First-principles data

Sc4Au2O (space group I4/mmm) by DFT-r2SCAN -> bulk resistivity times mean free path along the axis where the product is largest 30.2 ×10⁻¹⁶ Ω m², degree of transport spin polarisation -10 %
Ga₂Pd₄Sr₃ (space group C2/m) by DFT-r2SCAN -> bulk resistivity times mean free path along the axis where the product is largest 46.0 ×10⁻¹⁶ Ω m²
SnCo₄Sc₅ (space group P4/mmm) by DFT-r2SCAN -> bulk resistivity times mean free path along the axis where the product is largest 61.3 ×10⁻¹⁶ Ω m², degree of transport spin polarisation 58 %
La2GaSn2 (space group C2/m) by DFT-r2SCAN -> bulk resistivity times mean free path along the axis where the product is largest 133 ×10⁻¹⁶ Ω m²
Al₆Rh₅Co (space group Immm) by DFT-r2SCAN -> bulk resistivity times mean free path along the axis where the product is largest 24.8 ×10⁻¹⁶ Ω m²
Mg4IrCu2 (space group R-3m) by DFT-r2SCAN -> bulk resistivity times mean free path along the axis where the product is largest 14.4 ×10⁻¹⁶ Ω m²
Ba₃O₂F (space group Immm) by DFT-r2SCAN -> bulk resistivity times mean free path along the axis where the product is largest 26.7 ×10⁻¹⁶ Ω m²
Bi₄AuPd₅ (space group I4) by DFT-r2SCAN -> bulk resistivity times mean free path along the axis where the product is largest 17.4 ×10⁻¹⁶ Ω m²
FeMn₃ (space group Immm) by DFT-r2SCAN -> bulk resistivity times mean free path along the axis where the product is largest 20.1 ×10⁻¹⁶ Ω m²
ScTi5 (space group C2/c) by DFT-r2SCAN -> bulk resistivity times mean free path along the axis where the product is largest 31.3 ×10⁻¹⁶ Ω m²
MnRh5 (space group Amm2) by DFT-r2SCAN -> bulk resistivity times mean free path along the axis where the product is largest 12.2 ×10⁻¹⁶ Ω m²
Ru₆TiSc₅ (space group Cmmm) by DFT-r2SCAN -> bulk resistivity times mean free path along the axis where the product is largest 8.36 ×10⁻¹⁶ Ω m²